Calculated properties

DFT-r2SCAN run on monoclinic P21/c Hf0.5Zr0.5O2 doped with 9.38% Ce on the cation sites, σ = 0, single SQS configuration, Zr15Hf14Ce3O64 finished: tr(ε^S)/3 (static, relative) = 20.3, lowest principal static dielectric constant at constant strain = 17.3, intermediate principal low-frequency dielectric constant at constant strain, ionic plus electronic = 20.8, highest principal static k value at fixed strain = 22.8
DFT-r2SCAN run on polar orthorhombic (Pca21) HfO2 with Y on 6.25% of the cation sites and compensating vacancies on 1.56% of the O sites, (001) film at -2% biaxial strain, one quasi-random Hf30Y2O63 cell (remark: not checked against measurements) finished: tr(ε^S)/3 (static, relative) = 20.2, low-frequency dielectric constant along the growth direction at constant strain = 21.9, one third of the trace of the optical dielectric tensor = 4.66, εaa(0) at fixed strain, a being the long axis = 17.8, low-frequency dielectric constant along [010], clamped cell = 20.9, static k value along the polar c axis at fixed strain = 21.9
r²SCAN+rVV10 with PBEsol's Born charges and ε∞ run on rutile TiO2 with 3 Si for Ti in 8 formula units, one quasi-random cell, stress-free, space group P-1, the ideal rutile cell's axes a ≤ b, single domain at 0 K and fixed strain (remark: this method missed its lab check; functionals give different space groups; undoped rutile TiO2 comes out much too soft) finished: mean static relative permittivity = 44.8, total (electronic + ionic) dielectric constant along a = 47.9, static permittivity εb = 51.5, c-axis static dielectric constant = 35.2
DFT-PBEsol run on monoclinic (P21/c) Hf0.5Zr0.5O2 with La on 6.25% of the cation sites and compensating vacancies on 1.56% of the O sites, clamped to the polar phase's (001) plane at -3% biaxial strain, in its own lowest orientation, one quasi-random Hf15Zr15La2O63 cell (remark: not checked against measurements) finished: tr(ε^S)/3 (static, relative) = 19.0, static κ normal to the film at fixed strain, long axis out-of-plane, 2-fold axis in-plane = 16.8, one third of the trace of the optical dielectric tensor = 5.18, lowest principal static dielectric constant at constant strain = 16.5, intermediate principal low-frequency dielectric constant at constant strain, ionic plus electronic = 19.8, highest principal static k value at fixed strain = 20.8